Simulation summary

| Crystal | Space group | Case | Functional | Result |
|---|---|---|---|---|
| Ba3Ag4Cd4 | Immm, #71 | - | r²SCAN | volume 28.1 Å³ per atom |
| Hf8Sn7O32N (001) surface | Fmmm, #69 | - | r²SCAN | surface energy 0.56 J/m² |
| Sr3AlO4F (111) surface | I4/mcm, #140 | - | r²SCAN | surface energy 1.06 J/m² |
| CuGaSnS4 | I-4, #82 | - | DD-RSH-CAM | calculated band gap by DD-RSH-CAM 2.83 eV |
| CuBe2GaS4 | I-42m, #121 | - | PBE0 | calculated band gap 4.12 eV |
| Ag2HgSnSeS3 | Cm | - | HSEsol | calculated band gap 0.73 eV |
| HfFeSi | Pnma | no spin | r²SCAN | energy of formation -0.63 eV per atom |
| SrHg12Cd11O24 (33-2) surface | C2/m, #12 | - | r²SCAN | ionization potential 5.25 eV |